First-principles data

freestanding (001)-oriented brookite (Pbca) TiO₂ film 4 cation layers thick, indexed with a = 9.2 Å, b = 5.4 Å, c = 5.1 Å, no adsorbates / r2SCAN on r2SCAN+rVV10 geometries (remark: not checked against measurements; these methods wrongly put other TiO2 phases below rutile) / excess energy over the rutile-type (P42/mnm) bulk crystal: 428.4 meV per cation / energy of the parent bulk crystal relative to bulk rutile (P42/mnm): -28.7 meV per cation